DFT results

gas-phase EI fragmentation pathway SiH<sub>3</sub> + e⁻ → SiH<sub>2</sub> + H⁺ + 2e⁻
functional: ωB97M-V//ωB97X-D3(BJ)
remark: not checked against measurements
E<sub>th</sub> (thermochemical, 0 K): 16.27 eV

gas-phase ion-pair formation e⁻ + CuCp(NCMe) → Cu(NCMe)⁺ + Cp⁻ + e⁻, NCMe: acetonitrile
functional: ωB97M-V//ωB97X-D3(BJ)
remark: not checked against measurements
E<sub>th</sub> (thermochemical, 0 K): 7.03 eV

the gas-phase dissociative ionization e⁻ + SbBr2(NH2) → SbBr2⁺ + NH2 + 2 e⁻
functional: PBE0-D3(BJ)//ωB97X-D3(BJ)
remark: not checked against measurements
E<sub>th</sub> (thermochemical, 0 K): 10.80 eV

RuF3⁻ + OH channel of dissociative attachment to RuF3(OH) in the gas phase
functional: CCSD(T)//ωB97X-D3(BJ)
remark: not checked against measurements; a ground state's spin is unsure
E<sub>th</sub> (thermochemical, 0 K): -0.32 eV

dissociative electron capture by gaseous RuH<sub>2</sub>Cl<sub>2</sub> to give RuHCl<sub>2</sub>⁻ and atomic hydrogen
functional: ωB97M-V//ωB97X-D3(BJ)
remark: not checked against measurements
E<sub>th</sub> (thermochemical, 0 K): -0.33 eV

gas-phase dissociative electron attachment e⁻ + Nb(vinyl)F4 → Nb(vinyl)F3 + F⁻
functional: B2GP-PLYP-D3(BJ)//ωB97X-D3(BJ)
remark: not checked against measurements
E<sub>th</sub> (thermochemical, 0 K): 2.01 eV

dissociative attachment process e + CH<sub>2</sub>ClI → H⁻ + CHClI in the gas phase
functional: ωB97M-V//ωB97X-D3(BJ)
remark: not checked against measurements
E<sub>th</sub> (thermochemical, 0 K): 3.31 eV

the gas-phase dissociative electron attachment e⁻ + AlHF2 → AlHF⁻ + F
functional: r2SCAN-D4//ωB97X-D3(BJ)
remark: not checked against measurements
E<sub>th</sub> (thermochemical, 0 K): 5.48 eV